First-principles data

Calculations on N on C's site with added H near the interface of nitrided SiO2 on the polar faces of 4H-SiC (depth 1.4 Å into 4H-SiC measured from interface 1, the (0001) Si face of 4H-SiC facing nitrided SiO2) with HSE06 (remark: one site in one model; a metastable level; its depth differs with its charge; this method missed its lab check) yield a transition level above valence band of 4H-SiC (+2/+1) of 2.85 eV and a transition level above valence band of 4H-SiC (+1/0) of 1.42 eV.

With TASK, we obtain for C_i near the Al2O3/4H-SiC(0001) interface (Al2O3/4H-SiC interface #2 (C-face, (000-1)), 1.7 Å on the amorphous Al2O3 side, neighbours 1 Al + 2 O for q = 0 and 2 Al + 1 O for q = -4) (remark: one site in one model; a metastable level in HSE06; includes a wider rearrangement of the stack; involves a charge that breaks a bond of the interface's own; the defect moves or rebonds away from this site; not converged with the cell's size; the same calculation in HSE06 missed its lab check) a transition level above valence band of 4H-SiC (-2/-3) of 2.22 eV and a transition level above valence band of 4H-SiC (-3/-4) of 1.89 eV.